TiNbAl [P63/mmc] by rev-vdW-DF2 -> E_f -0.3 eV atom⁻¹
LiScAlBiO6 [R3] by r²SCAN -> average electronic part of the relative permittivity 4.597, direction-averaged n(0) 2.144
tetragonal Mg2SiGeAs4 [I-4] by vdW-DF3-opt2 -> E_f -0.3 eV atom⁻¹
ScGeIO6 [P312] by LDA -> calculated E_g 1.3 eV
rhombohedral Cu2MoBr6 [R-3], under biaxial strain of +1.2% in the (0001) plane by PBEsol+SOC -> density of states N(E) averaged over approximately E_F ± 0.2 eV 0.508 states/eV per atom, highest spin moment of any atom 1.797 μ_B, largest single-atom μ_orb (magnitude) 0.062 μ_B
tetragonal Zn6S3Se2Te [P-4m2] by LDA -> CBM effective mass 0.12 m_0
tetragonal NiAl4Sn [P4/mmm] by TM -> density of states N(E) averaged over approximately E_F ± 0.2 eV 0.327 states/eV per atom
tetragonal TiRuRh2 [P4/mmm] by OFR2 -> E_f -0.5 eV atom⁻¹